Calculated properties

Compound	Space group	Case	Functional	Remark	Result
GaAs	F-43m, no. 216	Sb_As substitutional defect in the As core of a 60° full dislocation, Burgers vector 1/2⟨110⟩, line along ⟨110⟩, glide plane (111), core structure: glide set, with a 5/7 ring and a single period, one defect per 16.0 Å of line	HSE06 on r²SCAN geometries	not checked against measurements	thermodynamically stable defect charge state at the core, midgap Fermi level 0.00 e; ground-state charge of the defect in bulk material away from the dislocation, E_F at the middle of the band gap 0.00 e; ε(+2/0) − E_VBM,bulk at the core 0.42 eV
Mn at the Σ9 (221)[1-10] symmetric tilt grain boundary in bcc Mo	-	substituting for Mo, 3.36 solute atoms per nm²	r²SCAN + Landauer transport	this method missed its lab check on pure metals' clean boundaries; the functionals differ widely on the added resistance; what a magnetic solute adds depends strongly on the functional; the functionals differ on the solute's moment; may not be converged	spin-up resistance-area product 1.78 fΩ m²; spin-resolved specific resistance (spin down) 1.63 fΩ m²
α-cristobalite SiO₂(101) surface with a single-silanol density of 4.9 nm⁻²	-	reaction O-WCl4* + AlEt3 → O-WEtCl3* + AlEt2Cl (ligand swap with a co-reactant; following O-H* + WCl5 → O-WCl4* + HCl; the grafted W is bonded to one O and one OH of the surface), 1.63 nm² cell	r²SCAN+rVV10	-	change in activation energy on including ZPE, with the adsorbed state as the initial state -0.01 eV; zero-point correction to E_TS, with the separated reactants as the zero of energy 0.00 eV; ΔZPE_ads before reaction 0.01 eV; ΔZPE of reaction (separated reactants → separated products) -0.01 eV
a-InGaZnO (In:Ga:Zn = 5:1:3)	-	O atom (bonded to 2 In and 2 Zn; 3.07 Å from the defect) at an O vacancy (charge 0; the missing O was bonded to 2 In and 2 Zn; nearest metals Zn at 1.5 Å, In at 1.9 Å, In at 2.0 Å, Zn at 2.9 Å and Zn at 3.5 Å)	r²SCAN	not checked against measurements; a learned potential made the glass; the structure isn't a minimum in HSE06; with the core hole its sign may differ	ΔE_B(O 1s, initial state) with respect to the pristine-film O average -0.21 eV; defect-induced initial-state shift in the O 1s binding energy of the same atom -0.19 eV
Ga-Zn-O in the amorphous phase (Ga:Zn at. ratio 1:5)	-	Zn atom (bonded to 4 O at 1.87 to 2.27 Å), defect-free, quenched sample 7	r²SCAN with semicore states	such values missed their lab check; a learned potential made the glass	QCC C_Q for Zn-67 40.2 MHz
partially F-terminated AlN(0001) (three F to every four top Al atoms)	-	surface Al atom (bonded to 3 N, and to C of the adsorbate; 1.6 Å below the adsorbate-free surface's top heavy atom) beside reacted GaMe3 (split into C2H6Ga (on Al and F) and CH3 (on Al)), coverage 1.00 per nm²	PBEsol ΔSCF on r²SCAN+rVV10 geometries	its lab check passed, but had no case like this; the slab has an unscreened polarization field; the slab's own field lowers the top's lines by roughly 0.55 eV against the substrate's; its calibration, in a metal, may not carry over; other products may be lower	Al 2p3/2 BE (vs. E_vac of the adsorbate-free surface, one-point calibration to experiment) 79.01 eV
ZrSi₂	Cmcm, no. 63	Nb diffusion by exchange with a vacancy, on Zr's site, paired with a vacancy of Zr, axes c < a < b, rich limits set by the pure elements or spontaneous vacancies, ignoring other compounds	optB86b-vdW on r²SCAN geometries	the same calculation in r2SCAN missed its lab check; diffusion in real samples may be far faster	activation energy of diffusion with equilibrium vacancies, Zr-rich 8.53 eV; activation energy of diffusion with equilibrium vacancies, Si-rich 6.52 eV
reaction Ir(EtCp)(chd)* → Ir(chd)* + (EtCp)* on Ir(111) precovered with 7.4 O per nm²	-	1.61 nm² cell, chd: 1,3-cyclohexadiene	harmonic transition-state theory on rev-vdW-DF2	this method missed its lab check on clean surfaces' barriers; includes a transfer of charge that depends on the cell, and is probably overstated; an adsorbed state may be short-lived; only an estimate, as no saddle converged; may be too fast, as any rise to the separated fragments isn't counted	lg(k_fwd/s⁻¹) at 200 °C 3.9; lg(k_fwd/s⁻¹) at 300 °C 5.2; lg(k_fwd/s⁻¹) at 400 °C 6.1
4H-SiC with SiO₂ films on its polar faces	-	C atom (bonded to 1 H at 1.08 Å and 3 Si at 1.86 to 1.87 Å; bonded to the added H; 3.9 Å into the 4H-SiC from the interface at the Si face (0001) of 4H-SiC) at a Si vacancy with added 3 H (charge 0; spin moment 1 μB; 3.1 Å into the 4H-SiC from the interface at the Si face (0001) of 4H-SiC) in a stack	HSE	one small model of the interface	q_C (IAO, ground state) -0.99 e
sphalerite-structure AlN:(Ga,La) with 16.7 at.% Ga and 16.7 at.% La relative to all cations	-	stress-free, one quasi-random Al32Ga8La8N48 cell	r²SCAN+rVV10	not checked against measurements	lattice parameter a 4.574 Å
Sc(Me-amd)3 adsorbed on Al/Sc-terminated Al3Sc(111) precovered with 6.9 CH3 per nm²	-	2.03 nm² cell, Me-amd: N,N'-dimethylacetamidinate	optB88-vdW//rev-vdW-DF2	a rough estimate, and no saddle; the path's top lies elsewhere	ΔE_pen of the molecule through the layer, relative to the free gas-phase molecule 0.87 eV
Ga-Zn-O in the amorphous phase (Ga:Zn at. ratio 2:1)	-	O atom (of a hydroxyl; neighbours Ga at 1.91 Å (which has 5 O), Zn at 1.93 Å (4 O); H at 0.984 Å; 0.98 Å from the defect) at interstitial H (charge +1; as a hydroxyl; nearest metals Ga at 2.4 Å, Ga at 2.5 Å, Zn at 2.5 Å, Ga at 2.6 Å and Ga at 3.4 Å), 1 eV broadening, energy scale calibrated to ZnO's measured peak	r²SCAN with half a core hole	such values missed their lab check; a learned potential made the glass; includes a lasting rearrangement of the glass	O K-edge absorption onset at a cross section of 0.25 Mb 534.10 eV; centre of gravity of the oxygen K-edge X-ray absorption spectrum over 528–548 eV 540.74 eV; location of the 1st of 4 maxima in the O K-edge absorption cross-section 538.3 eV; energy of the 2nd of 4 peaks in the O K-edge XANES 540.6 eV; O K-edge photoabsorption peak location (no. 3 of 4) 542.6 eV; location of the 4th of 4 maxima in the O K-edge absorption cross-section 546.3 eV